DFT results

DFT (PBEsol) run on columbium (I4/mmm), (001) biaxial strain, ε∥ = +1.5% finished: a-axis lattice constant = 3.319 Å, unit-cell parameter c = 3.214 Å
r²SCAN+D4 run on wurtzite magnesium telluride, (10-10)-oriented surface, 16.0-Å-thick slab (remark: doubtful: it includes the strain energy of another functional's geometry) finished: surface formation energy = 0.41 J/m²
HSE06@PBE run on AlInGa4As6 (Cm), (010)-oriented surface, 6.1-Å-thick slab finished: E_vac − E_CBM = 4.71 eV
DFT (PBEsol) run on Mg3CTe (Pm-3m), neutral vacancy on the tellurium sublattice (V_Te), cell size N_atoms = 40 finished: average displacement of first-nearest-neighbor atoms away from the defect site = -0.045 Å, maximum host-atom displacement Δr_max = 0.045 Å
MACE-MPA-0 (machine-learned potential) run on SnPbGeSiO8 (Pmmm) finished: formation energy from the elements = -1.64 eV/atom
DFT-LDA run on Zr3S4Se2, neutral Zr vacancy (site 2 of 2) in a sheet, 27-atom cell (remark: doubtful: the moment doesn't fit the electron count, so bands are partly filled on this k-mesh) finished: total spin moment ms of the cell = 1.5 Bohr magnetons, maximum site-projected spin moment = 0.296 Bohr magnetons
HSE06@PBE run on Na3Li3Cl4I2 (P2/m), (110)-oriented surface, 10.4-Å-thick slab finished: calculated Eg (direct) = 4.210 eV
SevenNet-l3i5 (machine-learned potential) run on PtNiGeSi (Pmn2_1), (100)-oriented surface, 7.1-Å-thick slab finished: surface formation energy = 1.24 J/m²
DFT-LDA run on orthorhombic silicon(IV) selenide (Ibam), aluminum substituting for silicon (Al_Si), doped with 25% aluminum and biaxially strained by +1% in the (100) plane finished: calculated largest spacing between adjacent energy levels near the Fermi level = 1.327 eV, calculated HOMO-LUMO energy gap ΔEHL = 0.000 eV [observed: undoped SiSe2 (phase not stated): band gap = 2.4 eV]
CHGNet 0.3.0 (machine-learned potential) run on gold finished: longitudinal sound velocity vl (polycrystalline) = 2.556 km s⁻¹, transverse sound velocity vt of the polycrystalline aggregate = 0.655 km s⁻¹, Debye temperature from elastic wave velocities = 84.67 K [observed: longitudinal speed of sound = 3240 m/s (293 K, hard drawn), transverse speed of sound = 1200 m/s (293 K, hard drawn), Debye temperature = 165 K (fcc, 0 K, calorimetric)]
DFT (PBE) run on AgIn, film with its surfaces parallel to the (100) planes, around 7 Å in thickness, indices relative to the ordered structure's axes, outermost In exchanged for Sn finished: average nearest-neighbour interatomic distance = 2.944 Å, vertical distance between the top and bottom atoms = 5.197 Å, nearest-neighbour distance from a substitution site to the rest of the slab = 3.001 Å
RPBE run on AgAl3, (11-20) film, about 10 Å thick, with Zn for the outermost Ag finished: electron work function = 3.78 eV